Simulation summary

Calculations on an ordered alloy with Si substituting for 1 of 8 N atoms in TiN (space group No. 225) (neutral Ti8N7Si cell of symmetry Fm-3m, in tension along [100], other stresses relaxed) with r²SCAN yield a transverse strain (perpendicular to the load and to [010], at 15% tensile strain) of -2.2 %, a transverse strain (perpendicular to the load and to [010], at 17.5% tensile strain) of -2.5 % and a transverse strain (perpendicular to the load and to [010], at 20% tensile strain) of -2.7 %.

Calculations on the reaction O-GaEt2* + H2O2 → O-GaEt(OEt)* + H2O (oxidant's insertion; following O-H* + GaEt3 → O-GaEt2* + C2H6; the grafted Ga is bonded to one O and one OH of the surface) on hydroxylated β-Ga2O3(010) with 5.8 terminal and 5.8 bridging OH/nm² (1.37 nm² cell) with r2SCAN+rVV10 (remark: a structure isn't fully relaxed) yield a zero-point correction to the activation barrier (from the adsorbed state) of -0.11 eV and a zero-point correction to the transition-state energy (relative to the separated reactants) of -0.02 eV.

Calculations on the aqueous equilibrium [TeO(OH)2(H2O)] + H3PO4 ⇌ [Te(H2PO4)(OH)3] + H2O (ligand, in any protonation state: phosphate) with r2SCAN-D4/SMD//B3LYP-D4 with no outer waters (remark: not checked against measurements, and ωB97M-V/SMD's mean absolute error on binding constants is 9.3 log units) yield a log10 of the equilibrium constant at 25 °C of 4.0.

With PW6B95-D3(BJ)//ωB97X-D3(BJ), we obtain for the Mo(CO)5···H2S precursor complex on the gas-phase oxidative-addition pathway to MoH(SH)(CO)5 (singlet) (remark: not checked against measurements) an enthalpy at 298 K relative to the separated reactants of -95.0 kJ/mol.

With BEEF-vdW on rescaled rev-vdW-DF2 geometries, we obtain for a layer of atomic F on the Al-terminated RuAl(100) surface (5.6 F atoms/nm²) (remark: the same calculation in rev-vdW-DF2 missed its lab check on pure metals; has an imaginary mode, so a lower structure may lie near) a mean adsorption energy per F atom (F taken from gaseous HF minus ½ H2, negative if exothermic) of -1.95 eV.

With LAK on r2SCAN geometries, we obtain for an O atom (bonded to 3 In and 1 Zn; 3.56 Å from the defect) at an O vacancy with one H 3.6 Å away (charge -1; as H on metal; the missing O was bonded to 2 In, 1 Ga and 1 Zn; the metals nearest to the vacant site are Zn at 1.8 Å, In at 1.8 Å, Zn at 2.5 Å, In at 2.7 Å and In at 3.5 Å) in amorphous mixed oxide of indium, gallium and zinc in the atomic proportions 4:1:1 (remark: such values missed their lab check; a learned potential made the glass; it may ionize in a larger cell; metals trap two of the electrons, and in HSE06 such forms are almost never as stable as charge +1) a quadrupole coupling C_Q of ¹⁷O of 2.76 MHz.

Calculations on the added Zr atom (originally bonded to 6 F) carrying 2 tfac (the surface has 2 F fewer; tfac = trifluoroacetylacetonate) on β-ZrF4(100) with one ZrF4 adunit (1.54 nm² cell) with r2SCAN+rVV10 yield a Bader charge of the Zr atom of 2.81 e, a total Bader charge of the ligands of -1.17 e, an outward displacement of the Zr atom of 0.36 Å, a length of the Zr atom's shortest bond to the surface of 2.04 Å and a number of the Zr atom's remaining bonds to the surface of 3.

With a mean-field microkinetic model on optB88-vdW//rev-vdW-DF2 (worse than guessing on published processes), we obtain for thermal ALD of CoAl on Al/Co-terminated CoAl(110) from Co(tmeda)Cl2, then Al(N(CH3)2)3, then H2 (doses: 10 Pa for 2 s then 100 Pa for 10 s then 100 Pa for 10 s, with 5 s purges, tmeda: tetramethylethylenediamine) (remark: this model missed its lab check; the model has no sink for the precursor's carbon, so any that stays limits growth; no growth of CoAl, with solid AlN favoured; that may be false, as this functional puts deposition too far uphill) a net Al growth per cycle (100 °C) of 0.014 atoms/nm² and a net Co growth per cycle (100 °C) of 0.00 atoms/nm².

Calculations on an O vacancy near the interface of amorphous HfO2 on amorphous Al2O3 (0.1 Å into the amorphous Al2O3 from interface 1, at a site bonded to 1 Al + 2 Hf) with TASK (remark: one site in one model; a nearby site is lower; a lower state of another sort isn't counted; the same calculation in HSE06 missed its lab check) yield an effective correlation energy U (charge 0) of 1.13 eV.

With rev-vdW-DF2 on r2SCAN+rVV10 geometries, we obtain for the reaction Se-Se + H2S → Se-SH + H-Se of one molecule with one Se-Se bond in a-GeSe2 (at one 2.35 Å bond picked as typical, with the attacked Se bonded to 1 Se and 1 Ge, and the leaving Se to 1 Se and 1 Ge at an angle of 94° to the bond) (remark: the same calculation in r2SCAN+rVV10 missed its lab check on reaction energies; a learned potential made the glass) a reaction energy (from the free gas and the empty glass, negative if favourable) of -0.02 eV.

With r²SCAN, we obtain for an O atom (of a hydroxyl; neighbours Ga at 1.87 Å (which has 4 O), Zn at 2.10 Å (4 O), Zn at 2.25 Å (4 O); H at 0.986 Å; 0.99 Å from the defect) at interstitial H (charge -1; as a hydroxyl; nearest metals Ga at 2.4 Å, Ga at 2.6 Å, Ga at 2.6 Å, Zn at 2.7 Å and Zn at 2.8 Å) in amorphous In-Ga-Zn oxide (In:Ga:Zn = 1:1:4) (remark: not checked against measurements; a learned potential made the glass; it may ionize in a larger cell; metals trap two of the electrons, and in HSE06 such forms are almost never as stable as charge +1; includes a lasting rearrangement of the glass; without the cell's charged background, about 0.2 eV higher per unit of positive charge; with the core hole its sign may differ) an initial-state O 1s binding-energy shift (relative to its element's mean in the defect-free film) of 1.41 eV and an initial-state O 1s binding-energy shift (relative to the same atom without the defect) of 1.30 eV.

Calculations on 2H-WSe2 (P63/mmc) with P on 2.08% of the Se sites (6.7×10²⁰ cm⁻³) (bulk layered crystal, periodic array of neutral dopants, at the undoped r2SCAN+rVV10 lattice) with r2SCAN on r2SCAN+rVV10 geometries (remark: the same calculation in HSE06 missed its lab check) yield a change from spin-orbit coupling in the optical effective mass (undoped host with as many holes in rigid bands) of -11 %.

With r2SCAN ΔSCF on r2SCAN+rVV10 geometries, we obtain for an F atom (bonded to 3 La of the surface) of reacted XeF2 (split into Xe (with no bond to the surface) and 2 × F (on La)) on hydroxylated h-La2O3(0001) with 10.0 OH nm⁻² (coverage 0.83 per nm²) (remark: its lab check passed, but had no case like this; one of several forms of this termination; the surface is metastable, as it has a lower form; other products may be lower; a little less sure, as it converged slowly) a core-level F 1s binding energy (from the vacuum level of the adsorbate-free surface, calibrated to one measured line) of 687.44 eV.

Calculations on a freestanding [110]-oriented nanowire, 0.8 nm in diameter, of AlOs (space group No. 221) (16 atoms per repeat, as Al8Os8, 300 K, current along the wire, by projection on atomic spheres) with r²SCAN (remark: partly reconstructed from the ideal cut; magnetic here, unlike the bulk, perhaps spuriously; functionals differ widely on its moments; its moments gain little, and may vanish with more k-points) yield a share of the ballistic conductance (on the undercoordinated atoms) of 97.0 %.

Calculations on the Cl-capped Ge(100)-(2×1) dimer surface, one Cl per dimer atom, after F substitution of 6.3 Cl per square nanometre (1.28 nm² cell) with r2SCAN+rVV10 (remark: this method missed its lab check on level shifts) yield a highest occupied level of the slab's upper half (relative to vacuum) of -7.23 eV and a lowest unoccupied level of the slab's upper half (relative to vacuum) of -5.91 eV.

Calculations on an In atom (bonded to 6 O; 3.67 Å from the defect) at interstitial H (charge -1; as H on metal; nearest metals In at 1.7 Å, In at 2.2 Å, In at 2.6 Å, In at 2.8 Å and In at 2.9 Å) in amorphous In2O3 with HSE06 on r2SCAN geometries (remark: such values missed their lab check, which had only other elements; a learned potential made the glass; usually not the lowest form at this charge) yield a quadrupole coupling C_Q of ¹¹⁵In of 119 MHz.